- In6As5Sb [P-1], S substituting for As (site 2 of 3), 1 in 10: MGGAC electronic DOS in a window of about ±0.4 eV centered on the Fermi energy 0.350 states/eV per atom
- Mg₃Hf₂TaN₆ [C2/m], (100) surface, 6.6 Å thick film: r2SCAN+SOC (remark: doubtful: it includes the strain energy of another functional's geometry) surface energy per unit area 1.4 J m-2
- CaRu₂S₅O [Cm]: SevenNet-0 (machine-learned potential) atomic volume 18 A^3/atom
- NiMoO₄ [Cmcm], (110) surface, 4.7 Å thick film: HISS conduction band minimum below the vacuum level 5.3 eV
- Hf3ZrO8 [Pm]: HSE06 calculated widest DOS gap near the Fermi level E_F 4.812 eV, calculated energy gap between occupied and unoccupied states 4.812 eV
- Hg5O4Br2 [Ibam], neutral Br-on-Hg antisite (site 3 of 3), 44-atom cell, from the pure elements: r2SCAN (remark: doubtful: it includes the strain energy of another functional's geometry) formation energy 2.0 eV
- La3LuO6 [Cm]: r2SCAN+D4 ΔE_f -3.7 eV/atom
- Pb3Sn3Se2Te4 [Cm], Na substituting for Pb (site 3 of 3), 1 in 9: HSE06 (remark: doubtful: the k-points may have missed a band edge, or a crossing of bands) calculated widest DOS gap near the Fermi level E_F 0.513 eV, calculated energy gap between occupied and unoccupied states 0.000 eV
- Ti₁₂Al₆C₅N [P3̄1m]: vdW-DF-cx electronic DOS in a window of about ±0.4 eV centered on the Fermi energy 0.405 states/eV per atom
- Nb₈In [I4/mmm], (110) surface, 13.9 Å thick film: PBEsol workfunction 4.6 eV
- Zr₃Zn₃N [Fd3̄m], Ga_Zn (12-fold site), 1 of 12 replaced: r2SCAN lattice constant a 12.09 Å, mean dopant–neighbour distance over the 12 closest atoms 2.853 Å, ΔV_atom/V_atom 0.201 %
- CoNiCuAl [F4̄3m], Sn_Al, 1 of 8 replaced: PET-MAD-S 1.6 (machine-learned potential) ΔE_sub 1.3 eV
- Ga₂AlAs₃ [Cc], Te_As (site 3 of 3), 1 of 24 replaced: rSCAN calculated widest DOS gap near the Fermi level E_F 1.335 eV, calculated energy gap between occupied and unoccupied states 0.000 eV
- MoIr, (110)-cut slab, approx. thickness: 10 Å, orientation: {100} (parent cubic basis), substitution: Rh for outermost Ir: vdW-DF electronic DOS in a window of about ±0.2 eV centered on the Fermi energy 1.029 states/eV per atom
- Sc2Cr2CSi2 [C2/m], neutral Cr-on-Sc antisite, 28-atom cell: PBEsol electronic DOS in a window of about ±0.4 eV centered on the Fermi energy 0.529 states/eV per atom, spin polarisation in the vicinity of the Fermi level 13.06 %, net spin magnetic moment per cell 2.756 μ_B, maximum site-projected spin moment 2.356 μ_B
- Cr₃B₂ [P4/mbm]: LDA electronic DOS in a window of about ±0.2 eV centered on the Fermi energy 0.779 states/eV per atom